DFT results

wurtzite AlN, N vacancy, charge -2, spin 1/2, about Cs symmetry, nucleus: N with 4 Al at 1.85 to 2.04 Å, 2.04 Å from the atom with the most spin | PBEsol on HSE06 geometries | isotropic ¹⁴N hfcc: 6.20 MHz | ¹⁴N dipolar HFCC A_dip (A∥ = A_iso + 2A_dip): 0.41 MHz | ¹⁴N nuclear quadrupole coupling constant: 0.36 MHz | Voronoi spin population of the atom: 0.025 electrons
beta-Si₃N₄ in #176, pair made of a N vacancy and Ti incorporated on the Si sublattice, charge 0, spin 1/2, on the N site with 3 Si at a mean 1.73 Å, about Cs symmetry, nucleus: N with 3 Si at 1.73 to 1.75 Å, 3.51 Å from the atom with the most spin, mean of 2 alike | r²SCAN on HSE06 geometries (remark: in a test radical the isotropic part was over 25% off the all-electron value) | isotropic ¹⁴N hfcc: 6.83 MHz | ¹⁴N dipolar HFCC A_dip (A∥ = A_iso + 2A_dip): 1.23 MHz
sinoite (Si₂N₂O), B incorporated on the Si sublattice, charge +1, spin 1, about C1 symmetry, nucleus: N with 1 B at 1.65 Å and 2 Si at 1.80 to 1.82 Å, 2.66 Å from the atom with the most spin | r²SCAN on HSE06 geometries (remark: in a test radical the isotropic part was over 25% off the all-electron value) | isotropic ¹⁴N hfcc: 22.0 MHz | ¹⁴N dipolar HFCC A_dip (A∥ = A_iso + 2A_dip): 16.5 MHz
alpha-Al₂O₃ in #167, pair made of interstitial H and N incorporated on the O sublattice, charge +1, spin 1/2, about C1 symmetry, nucleus: N with 1 H at 1.03 Å and 4 Al at 1.93 to 2.22 Å, part of the defect and with the most spin | HSE06 | isotropic ¹⁴N hfcc: 17.7 MHz | ¹⁴N dipolar HFCC A_dip (A∥ = A_iso + 2A_dip): 35.4 MHz | ¹⁴N nuclear quadrupole coupling constant: 4.87 MHz | electric field gradient asymmetry parameter: 0.72 | Voronoi spin population of the atom: 0.659 electrons | s-orbital spin population in the atom's PAW sphere: 0.016 electrons
hexagonal GaN, Sb incorporated on the N sublattice, charge +1, spin 1/2, about C1 symmetry, nucleus: N with 4 Ga at 1.91 to 1.98 Å, 3.26 Å from the atom with the most spin | DD-PBE0 on HSE06 geometries | isotropic ¹⁴N hfcc: 10.2 MHz | ¹⁴N dipolar HFCC A_dip (A∥ = A_iso + 2A_dip): 4.61 MHz | ¹⁴N nuclear quadrupole coupling constant: 0.54 MHz | Voronoi spin population of the atom: 0.088 electrons
bixbyite In₂O₃ in #206, N incorporated on the O sublattice, charge 0, spin 1/2, about C1 symmetry, nucleus: N with 4 In at 2.13 to 2.48 Å, part of the defect and with the most spin | PBEsol on HSE06 geometries | isotropic ¹⁴N hfcc: 19.8 MHz | ¹⁴N dipolar HFCC A_dip (A∥ = A_iso + 2A_dip): 31.5 MHz | ¹⁴N nuclear quadrupole coupling constant: 4.53 MHz | Voronoi spin population of the atom: 0.725 electrons
quartz (SiO₂) in #154, pair made of interstitial H and N incorporated on the O sublattice, charge -1, spin 1/2, about C1 symmetry, nucleus: N with 1 H at 1.08 Å and 2 Si at 1.67 Å, part of the defect, 1.08 Å from the atom with the most spin | DD-PBE0 on HSE06 geometries (remark: this charge is never the stable one) | isotropic ¹⁴N hfcc: 61.5 MHz | ¹⁴N dipolar HFCC A_dip (A∥ = A_iso + 2A_dip): 4.01 MHz | ¹⁴N nuclear quadrupole coupling constant: -2.78 MHz | Voronoi spin population of the atom: 0.088 electrons